Task: estimate the r²SCAN+rVV10 result for the etch step COF2(g) → COF (on 1 Ga and 1 N) + F (on 1 Ga) (COF2 breaking its C-F bond) on clean GaN(10-10) surface (0.99 nm² cell) (remark: the saddle covers only a later part of the step).
Answer: zero-point correction to the transition-state energy (relative to the separated reactants) 0.02 eV

Task: estimate the r²SCAN-D4//ωB97X-D3(BJ) result for dissociative ionization of gas-phase SiF(NH3) by electron impact to give Si(NH3)⁺ + F + 2e⁻ (remark: not checked against measurements).
Answer: thermochemical threshold energy at 0 K 12.44 eV

Q: What does RPBE at r²SCAN's lattice give for a native O interstitial next to substitutional Ge on the Si site (O_i–Ge_Si) in α-quartz silica (P3221, #154) (charge -1, C1 symmetry, atom: the defect's O, with 1 Si, 1 Ge and 1 O as neighbours)?
A: The single-atom (Einstein) wavenumber (stiffest axis, with all other atoms held) is 564 cm-1.

Q: What does PBEsol ΔSCF on r²SCAN+rVV10 geometries give for a surface Mo atom (bonded to H and 10 Mo, and to C of the adsorbate; level with the adsorbate-free surface's top heavy atom; one of 2 alike) beside reacted SiMe2(NMe2)2 (split into C5H15N2Si (on Mo) and CH3 (on Mo)) on pristine molybdenum (110) substrate (coverage 0.89 per nm²) (remark: its lab check passed, but had no case like this; other products may be lower)?
A: The core-level Mo 3d5/2 binding energy (from the Fermi level, calibrated to one measured line) is 227.72 eV and the core-level Mo 3d5/2 binding-energy shift (relative to the substrate's own line) is -0.17 eV.